{"compound": "amorphous In-Ga-Zn oxide (In:Ga:Zn = 5:1:6)", "system": "O atom (bonded to 1 In, 1 Ga and 1 Zn; 2.92 Å from the defect) at an O vacancy holding two H (charge +2; as one H on metal and a hydroxyl; the missing O was bonded to 2 In and 1 Ga; nearest metals Ga at 1.7 Å, In at 2.1 Å, Zn at 3.2 Å, In at 3.3 Å and Zn at 3.4 Å)", "method": "HSE06 on r2SCAN geometries", "remark": "such values missed their lab check; a learned potential made the glass", "NQCC C_Q for ¹⁷O [MHz]": 4.59}
{"compound": "overlayer of CO on the N-terminated (10-11) surface of ε-TaN", "system": "surface cell area 1.12 nm²", "method": "rev-vdW-DF2", "remark": "not checked against measurements", "ΔE_ads per adsorbate (mean, 0.9 nm^-2, negative = exothermic) [eV]": -1.96, "ΔE_ads per adsorbate (mean, 3.6 nm^-2, negative = exothermic) [eV]": -1.80, "ΔE_ads per adsorbate (mean, 5.4 nm^-2, negative = exothermic) [eV]": -1.60, "ΔE_ads per adsorbate (mean, 7.1 nm^-2, negative = exothermic) [eV]": -1.46, "ΔE_ads per adsorbate (mean, 8.9 nm^-2, negative = exothermic) [eV]": -1.31, "ΔE_ads per adsorbate (mean, 10.7 nm^-2, negative = exothermic) [eV]": -1.18}
{"compound": "zirconium nitride (ZrN)", "space_group": "Fm-3m", "system": "Pt on Zr's site at the coherent twin boundary through the cations on (111)", "method": "PBEsol on r2SCAN geometries", "remark": "not checked against measurements; the reference site may not be converged; a lower structure may be missing", "segregation energy at the site closest to the fault plane (negative = bound) [eV]": -0.203}
{"compound": "Co(CH₂CHCH₂)(CO) on the Co/Si-terminated CoSi(100) surface at an initial Si adatom coverage of 12.8 nm⁻²", "system": "surface cell area 1.17 nm²", "method": "optB88-vdW//rev-vdW-DF2", "remark": "the same calculation in rev-vdW-DF2 missed its lab check on clean surfaces", "formation energy relative to Co(s), CH₄(g), H₂O(g) and H₂(g) [eV]": 3.41, "ΔE_ads relative to the clean surface (positive = weaker adsorption) [eV]": 0.29}